Computed values

formula & symmetry & method & result & measured \\
\hline
vanadium boride V3B8 & P6/mmm, #191 & PBEsol & calculated density 4.79 g/cm3; energy relative to competing phases 58 meV/atom; D(EF) 0.35 per eV per atom & - \\
manganese monosilicide & P4/mmm, #123 & r2SCAN & calculated density 6.20 g/cm3; energy relative to competing phases 166 meV/atom; E_coh 4.11 eV per atom; D(EF) 0.51 per eV per atom & MnSi (cubic, P213): density 5.98 g/cm³ \\
Pt2Ti3Mo2N4 & P-3m1 & r2SCAN & calculated density 10.46 g/cm3; energy relative to competing phases 125 meV/atom; E_coh 6.22 eV per atom; D(EF) 0.55 per eV per atom & - \\
intermetallic MgCrPt4 & P4/mmm, #123 & r2SCAN & calculated density 15.75 g/cm3; energy relative to competing phases 83 meV/atom; E_coh 5.15 eV per atom; D(EF) 0.81 per eV per atom & - \\